Calculated properties

[transition-state theory on HSE06-D3(BJ)//r²SCAN+rVV10] α-cristobalite SiO2(101) with 4.9 single silanols per nm², reaction O-SiCl3* + NH3 → O-SiCl2(NH2)* + HCl (co-reactant's ligand exchange; following O-H* + SiCl4 → O-SiCl3* + HCl; the grafted Si is bonded to one O of the surface), 1.63 nm² cell (remark: r2SCAN+rVV10 missed its lab check on barriers; the products lie above the transition state): lg(k/s⁻¹), adsorbed state → TS, at 300 °C = 7.8, lg(k/s⁻¹), adsorbed state → TS, at 400 °C = 8.6
[transition-state theory on HSE06-D3(BJ)//r²SCAN+rVV10] clean Si(001)-2×1 treated in a periodic cell of four dimers, reaction SiH3CH3(g) → SiH2CH3* + H* (dissociative adsorption) at the two atoms of one dimer (bare Si and bare Si), periodic surface cell, 1.18 nm² (remark: r2SCAN+rVV10 missed its lab check on barriers): lg(k/s⁻¹), adsorbed state → TS, at 800 °C = 10.6, lg(k/s⁻¹), adsorbed state → TS, at 1000 °C = 10.9
[transition-state theory on HSE06-D3(BJ)//r²SCAN+rVV10] bare Si(001)-2×1 surface, reaction GeH4(g) → GeH3* + H* (dissociative adsorption; GeH3 goes to the Ge atom and H to the Si atom) at neighbouring atoms of two dimers in one row (bare Si and bare Ge), periodic surface cell, 2.36 nm² (remark: r2SCAN+rVV10 missed its lab check on barriers; a state with two lone dangling bonds may have a lower, spin-polarized form): lg(k/s⁻¹), adsorbed state → TS, at 800 °C = 9.6, lg(k/s⁻¹), adsorbed state → TS, at 1000 °C = 10.1